First-principles data

| compound | case | theory | remark | result |
|---|---|---|---|---|
| Si(100)(2×1) with 0.5 ML NH2 and 0.5 ML H paired on each dimer, with NH2 confined to one side of the row | Hf atom (in Cl3Hf; bonded to 3 Cl, and to 2 N of the surface) of the adsorbed product of the step N-H* + HfCl4 → N-HfCl3* + HCl, coverage 0.85 per nm² | r²SCAN ΔSCF on r²SCAN+rVV10 geometries | not checked against measurements; the product may have lower forms; less sure for a transition metal in a compound | initial-state part of the Hf 4f7/2 shift (relative to Hf bonded to 4 Cl in gaseous HfCl4) -1.81 eV |
| β-Si3N4 (0001) with surface densities of 6.0 nm⁻² for NH2 and 6.0 nm⁻² for NH | Hf atom (bonded to 4 I, and to N of the surface) of intact adsorbed HfI4, coverage 0.67 per nm² | r²SCAN ΔSCF on r²SCAN+rVV10 geometries | not checked against measurements; less sure for a transition metal in a compound | initial-state part of the Hf 4f7/2 shift (relative to Hf bonded to 4 I in gaseous HfI4) -1.28 eV |